{"compound": "Ir2CuZn3", "space_group": "Cmmm", "system": "on the lattice of Ir2AuZn3", "method": "r2SCAN", "theoretical electronic band gap [eV]": 0.00}
{"compound": "orthorhombic TaW2", "space_group": "Cmcm", "system": "at the lattice parameters of TaNb2", "method": "HSEsol+SOC", "theoretical electronic band gap [eV]": 0.00}
{"compound": "orthorhombic B4NP2As", "space_group": "Pmm2", "method": "r2SCAN", "theoretical smallest valence-to-conduction band gap at the same k-point [eV]": 0.562}
{"compound": "triclinic Si3GeO8", "space_group": "P1", "method": "PBEsol", "formation enthalpy [eV per atom]": -2.54}